DFT results

At the r²SCAN level, B at the coincidence interface of Rh(111) with Ti(0001) (one solute atom per 1.00 nm², matched at 16:13 surface cells, rotated by 13.9°, Ti strained by 1.6% and 1.6%) (remark: not checked against measurements; an idealized interface, with no sites tried inside the Ti; a lower structure may exist; a lower, rearranged form on a fracture surface isn't counted; the conductor would break within itself first) shows an E_seg,FS (interstitial site in bulk Rh, solute on the Rh fracture surface, negative if favourable) of -0.34 eV.